crystal & space group & case & functional & remark & result \\
\hline
aqueous conversion of [Cu(C8H4O4)(H2O)4] (square pyramidal, doublet, ligand bound by 1 carboxyl O) to [Cu(C8H4O4)(H2O)3] (square pyramidal, doublet, ligand bound by 2 carboxyl O) & - & balanced by liquid water; ligand, in any protonation state: phthalate & ωB97M-V/SMD//B3LYP-D4 with 12 explicit outer waters and a learned potential's vibrations & not checked against measurements; unsure by about 10 kJ/mol & standard Gibbs energy change at 25 °C 6.0 kJ/mol \\
cubic Y2O3 & Ia-3 & Ge on Y's site next to a vacancy of O, charge -3, on the Y site with 6 O at 2.25 to 2.33 Å & r2SCAN & such values missed their lab check & initial-state O 1s binding-energy shift from the perfect crystal (one atom 2.3 Å from the defect's centre) -0.33 eV; initial-state O 1s binding-energy shift from the perfect crystal (one atom 3.1 Å from the defect's centre) -1.27 eV; initial-state O 1s binding-energy shift from the perfect crystal (one atom 3.3 Å from the defect's centre) -1.55 eV; initial-state O 1s binding-energy shift from the perfect crystal (one atom 3.4 Å from the defect's centre) -1.54 eV; initial-state O 1s binding-energy shift from the perfect crystal (one atom 3.6 Å from the defect's centre) -0.54 eV; initial-state O 1s binding-energy shift from the perfect crystal (mean over 2 atoms 3.7 Å from the defect's centre) -0.57 eV \\
hydroxylated monoclinic HfO2(-111) with terminal and bridging OH densities of 2.3 and 2.3 nm⁻² respectively & - & band of the antisymmetric Hf-O stretch of O bonded to three Hf and Si (mixed with the skeletal bend at Si bonded to three Cl and two O; one mode per cell) at the reacting site after the step O-H* + SiCl4 → O-SiCl3* + HCl, simulation cell of 1.3 nm² & PBEsol & not checked against measurements; the product may have lower forms; less sure, as it couples to atoms that were held; rough, from few k-points & infrared intensity (per cell, summed over both in-plane directions) 750 km/mol \\
amorphous In-Ga-O with In:Ga = 1:2 & - & O atom (bonded to 3 Ga; 2.47 Å from the defect) at interstitial H (charge +1; as a hydroxyl; nearest metals Ga at 2.4 Å, In at 2.6 Å, Ga at 3.1 Å, Ga at 3.2 Å and In at 3.2 Å) & HSE06 on r²SCAN geometries & such values missed their lab check; a learned potential made the glass; includes a lasting rearrangement of the glass & quadrupole coupling C_Q of ¹⁷O 5.12 MHz \\
Al diffusion in bulk hcp Ru & - & - & r2SCAN & this method missed its lab check & energy of the substitutional Al above the most stable state of Al there 0.00 eV; energy of the pair of substitutional Al and a vacancy on Ru sites above the most stable state of Al there 2.63 eV \\
amorphous In-Ga-O with In:Ga = 1:5 & - & Ga atom (bonded to 5 O; 3.55 Å from the defect) at an O vacancy (charge 0; the missing O was bonded to 1 In and 2 Ga; nearest metals Ga at 1.5 Å, Ga at 1.7 Å, In at 2.2 Å, Ga at 3.5 Å and Ga at 3.6 Å) & HSE06 on r²SCAN geometries & such values missed their lab check; a learned potential made the glass & quadrupole coupling C_Q of ⁷¹Ga 16.0 MHz \\
amorphous Si3N4 with 4.3 NH2/nm² and 4.3 NH/nm² & - & band of the Si-N stretch of NH bonded to two Si (mixed with the Si-N stretch of NH2 bonded to Si; one mode per cell) at the reacting site before the step N-H* + Hf(NMe2)4 → N-Hf(NMe2)3* + HNMe2, simulation cell of 1.2 nm² & rev-vdW-DF2 & such values missed their lab check in r2SCAN+rVV10; one small patch, and a learned potential made the glass & harmonic wavenumber 877 cm-1 \\
vanadium nitride & P-6m2 & point defect Ca_V, Δμ_i ≤ 0 and vacancy E_f ≥ 0 as the only bounds on the rich limits, no limits from other compounds & RPBE on r²SCAN geometries & not checked against measurements; a structure wasn't relaxed in its final electronic state & solution energy (V-rich, Ca from bulk Ca) 4.70 eV; solution energy (N-rich, Ca from bulk Ca) 2.76 eV \\
clean NiSi(010) (Pnma setting, b the shortest axis) & - & surface Ni atom (bonded to 4 Si, and to Ti of the adsorbate; 0.1 Å below the adsorbate-free surface's top heavy atom) beside intact adsorbed Ti(OMe)4, surface coverage 0.89 nm⁻² & PBEsol ΔSCF on r²SCAN+rVV10 geometries & its lab check passed, but had no case like this; the thin slab distorts; the surface is metastable, as it has a lower form; partly dissociated, with a bond stretched by over 18% & core-level Ni 2p3/2 binding-energy shift (relative to the substrate's own line) -0.26 eV \\
tungsten disilicide & I4/mmm & unsupported nanowire of diameter 2.04 nm with its axis along [100], made, 78 atoms per unit cell, composition W26Si52 & PBEsol on rescaled r²SCAN geometries & not checked against measurements & excess energy over the bulk crystal (0 K) 0.483 eV/atom; excess energy per nominal surface area (0 K) 2.94 J/m² \\
interstitial H near the nitrided SiO2/4H-SiC(11-20) interface & - & 0.2 Å into the 4H-SiC from interface 1, bonded to 1 N at charge +1, bonded to 1 Si at charge -1 & TASK & one site in one model; a metastable level in HSE06; the same calculation in HSE06 missed its lab check & transition level above valence band of 4H-SiC (0/-1) 0.66 eV \\
reaction Ir(hfac)(CO)* → Ir(hfac)* + CO* on Ir(100) & - & hfac: hexafluoroacetylacetonate & r²SCAN+rVV10//rev-vdW-DF2 & the same calculation in rev-vdW-DF2 missed its lab check; a bond is so stretched that an adsorbate may be little more than its pieces; the barrier may be far too high, as the path may not begin at the reactant's lowest pose & activation barrier from the adsorbed reactant 0.46 eV \\